Computed values

With RPBE on rescaled rev-vdW-DF2 geometries, we obtain for the NiSi(111) slab with one Mo atom substituted at the Si site 0.3 Å below its Ni/Si-terminated surface (indexed with b < a < c, Mo off-site after relaxation) (remark: the same calculation in rev-vdW-DF2 missed its lab check on pure metals) a substitution energy (Mo taken from solid Mo, Si returned to solid Si) of 1.95 eV and a segregation energy (from the like site 4.9 Å deep, negative if this site is favored) of -0.58 eV.
Calculations on Si in place of one Ni atom 0.7 Å below the Ni-terminated δ-Ni2Si(100) surface (axes b < a < c) with BEEF-vdW on rescaled rev-vdW-DF2 geometries (remark: the same calculation in rev-vdW-DF2 missed its lab check on pure metals; the clean slab may be magnetic) yield a substitution energy (Si taken from solid Si, Ni returned to ferromagnetic solid Ni) of 0.33 eV.
With RPBE on rescaled rev-vdW-DF2 geometries, we obtain for Hf in place of one Mo atom 2.4 Å below the Si-terminated Mo3Si(110) surface (remark: the same calculation in rev-vdW-DF2 missed its lab check on pure metals) a substitution energy (Hf taken from solid Hf, Mo returned to solid Mo) of 0.17 eV and a segregation energy (from the like site 4.1 Å deep, negative if this site is favored) of 0.21 eV.
Calculations on Pd in place of one Al atom 5.8 Å below the Al-terminated RuAl(100) surface with BEEF-vdW on rescaled rev-vdW-DF2 geometries (remark: the same calculation in rev-vdW-DF2 missed its lab check on pure metals) yield a substitution energy (Pd taken from solid Pd, Al returned to solid Al) of 2.40 eV.
Calculations on the (112) slab of tetragonal MoSi2 with one O atom substituted at the Mo site 1.1 Å below its Si-terminated surface (relaxed O position: off-site) with RPBE on rescaled rev-vdW-DF2 geometries (remark: the same calculation in rev-vdW-DF2 missed its lab check on pure metals; metastable, as the impurity lies over 1 eV lower away from the site) yield a substitution energy (O taken from gaseous H2O minus H2, Mo returned to solid Mo) of 3.22 eV and a segregation energy (from the like site 5.0 Å deep, negative if this site is favored) of -0.96 eV.
Calculations on the Al-terminated Al3Ta(110) slab with S substituted at one Al site 5.3 Å below the surface with r2SCAN+rVV10 on rescaled rev-vdW-DF2 geometries (remark: the same calculation in rev-vdW-DF2 missed its lab check on pure metals) yield a substitution energy (S taken from gaseous H2S minus H2, Al returned to solid Al) of 1.96 eV.
Calculations on a single Ta dopant replacing a host atom 4.0 Å under the Rh(110) surface with r2SCAN+rVV10 on rescaled rev-vdW-DF2 geometries (remark: the same calculation in rev-vdW-DF2 missed its lab check on pure metals) yield a substitution energy (Ta taken from solid Ta, Rh returned to solid Rh) of -2.35 eV and a segregation energy (from the like site 5.2 Å deep, negative if this site is favored) of -0.13 eV.
Calculations on a single Hf dopant replacing a host atom 5.4 Å under the Cu(100) surface with BEEF-vdW on rescaled rev-vdW-DF2 geometries (remark: the same calculation in rev-vdW-DF2 missed its lab check on pure metals) yield a substitution energy (Hf taken from solid Hf, Cu returned to solid Cu) of 0.18 eV.
With r2SCAN+rVV10 on rescaled rev-vdW-DF2 geometries, we obtain for the NiAl(110) slab with one Ru atom substituted at the Ni site 2.1 Å below its Al/Ni-terminated surface (remark: the same calculation in rev-vdW-DF2 missed its lab check on pure metals) a substitution energy (Ru taken from solid Ru, Ni returned to ferromagnetic solid Ni) of 0.02 eV and a segregation energy (from the like site 4.2 Å deep, negative if this site is favored) of 0.13 eV.
With r2SCAN+rVV10 on rescaled rev-vdW-DF2 geometries, we obtain for the CoAl(110) slab with one Cl atom substituted at the Co site 4.1 Å below its Al/Co-terminated surface (remark: the same calculation in rev-vdW-DF2 missed its lab check on pure metals; the slab may have a lower magnetic state) a substitution energy (Cl taken from gaseous HCl minus ½ H2, Co returned to ferromagnetic solid Co) of 5.50 eV.
With BEEF-vdW on rescaled rev-vdW-DF2 geometries, we obtain for C in place of one Si atom in the top plane of the Si/Ti-terminated C54-TiSi2(131) surface (cell edges a₀ < b₀ < c₀, C sits off the site in the optimized structure) (remark: the same calculation in rev-vdW-DF2 missed its lab check on pure metals) a substitution energy (C taken from gaseous CH4 minus 2 H2, Si returned to solid Si) of 2.84 eV and a segregation energy (from the like site 4.6 Å deep, negative if this site is favored) of -1.38 eV.
Calculations on O in place of one Ta atom 3.3 Å below the N-terminated ε-TaN(10-11) surface (O relaxes off the site) with RPBE on rescaled rev-vdW-DF2 geometries (remark: the same calculation in rev-vdW-DF2 missed its lab check on pure metals; metastable, as the impurity lies over 1 eV lower away from the site) yield a substitution energy (O taken from gaseous H2O minus H2, Ta returned to solid Ta) of 4.16 eV.
Calculations on I in place of one Si atom 4.2 Å below the Si-terminated MnP-type RhSi(011) surface (axes b < a < c) with RPBE on rescaled rev-vdW-DF2 geometries (remark: the same calculation in rev-vdW-DF2 missed its lab check on pure metals; a whole plane shifted sideways, so it may depend on the slab's size) yield a substitution energy (I taken from gaseous HI minus ½ H2, Si returned to solid Si) of 3.49 eV.
Calculations on substitutional Ga at a lattice site 2.0 Å below the ferromagnetic Ni(111) surface with RPBE on rescaled rev-vdW-DF2 geometries (remark: the same calculation in rev-vdW-DF2 missed its lab check on pure metals) yield a substitution energy (Ga taken from gaseous GaH3 minus 3/2 H2, Ni returned to ferromagnetic solid Ni) of -2.09 eV and a segregation energy (from the like site 4.0 Å deep, negative if this site is favored) of -0.05 eV.
Calculations on the IrAl(110) slab with one Hf atom substituted at the Ir site 2.3 Å below its Al/Ir-terminated surface with rev-vdW-DF2 (remark: this method missed its lab check on pure metals) yield a substitution energy (Hf taken from solid Hf, Ir returned to solid Ir) of 0.56 eV and a segregation energy (from the like site 4.4 Å deep, negative if this site is favored) of -1.41 eV.
Calculations on Ni in place of one Co atom in the top plane of the ferromagnetic Co(0001) surface with RPBE on rescaled rev-vdW-DF2 geometries (remark: the same calculation in rev-vdW-DF2 missed its lab check on pure metals) yield a substitution energy (Ni taken from ferromagnetic solid Ni, Co returned to ferromagnetic solid Co) of -0.12 eV and a segregation energy (from the like site 4.0 Å deep, negative if this site is favored) of -0.09 eV.
Calculations on the Si-terminated PtSi(011) slab with Sb substituted at one Si site 1.9 Å below the surface (c > a > b cell setting) with RPBE on rescaled rev-vdW-DF2 geometries (remark: the same calculation in rev-vdW-DF2 missed its lab check on pure metals; run without spin, though it may be magnetic; metastable, as the impurity lies lower away from the site) yield a substitution energy (Sb taken from gaseous SbH3 minus 3/2 H2, Si returned to solid Si) of 0.35 eV and a segregation energy (from the like site 5.1 Å deep, negative if this site is favored) of -0.18 eV.
With BEEF-vdW on rescaled rev-vdW-DF2 geometries, we obtain for a single In dopant replacing a host atom 2.2 Å under the Ir(111) surface (remark: the same calculation in rev-vdW-DF2 missed its lab check on pure metals) a substitution energy (In taken from gaseous InH3 minus 3/2 H2, Ir returned to solid Ir) of -1.51 eV and a segregation energy (from the like site 4.4 Å deep, negative if this site is favored) of -0.29 eV.
With rev-vdW-DF2, we obtain for a single Ga dopant replacing a host atom 2.2 Å under the W(110) surface (remark: this method missed its lab check on pure metals) a substitution energy (Ga taken from gaseous GaH3 minus 3/2 H2, W returned to solid W) of -0.60 eV and a segregation energy (from the like site 4.4 Å deep, negative if this site is favored) of 0.14 eV.
Calculations on a single Ni dopant replacing a host atom 4.2 Å under the Ru(0001) surface with rev-vdW-DF2 (remark: this method missed its lab check on pure metals) yield a substitution energy (Ni taken from ferromagnetic solid Ni, Ru returned to solid Ru) of 0.33 eV.
Calculations on a single In dopant replacing a host atom 4.4 Å under the Mo(110) surface with BEEF-vdW on rescaled rev-vdW-DF2 geometries (remark: the same calculation in rev-vdW-DF2 missed its lab check on pure metals) yield a substitution energy (In taken from gaseous InH3 minus 3/2 H2, Mo returned to solid Mo) of -0.95 eV.
With BEEF-vdW on rescaled rev-vdW-DF2 geometries, we obtain for substitutional H at the Cu site 1.0 Å below the Al-terminated θ-CuAl2(001) surface (H sits at the side of the vacancy, whose formation is included) (remark: the same calculation in rev-vdW-DF2 missed its lab check on pure metals) a substitution energy (H taken from gaseous ½ H2, Cu returned to solid Cu) of 1.08 eV and a segregation energy (from the like site 3.5 Å deep, negative if this site is favored) of -0.50 eV.
Calculations on Al in place of one Pd atom in the top plane of the Pd(111) surface with BEEF-vdW on rescaled rev-vdW-DF2 geometries (remark: the same calculation in rev-vdW-DF2 missed its lab check on pure metals) yield a substitution energy (Al taken from solid Al, Pd returned to solid Pd) of -2.51 eV and a segregation energy (from the like site 4.5 Å deep, negative if this site is favored) of 0.22 eV.
Calculations on substitutional Nb on the Ti site in amorphous Ti42C17N41 (avg. over sites) with DFT (r2SCAN) (remark: not checked against measurements; a learned potential made the glass) yield a substitution energy (against bulk Nb and bulk Ti) of 1.03 eV.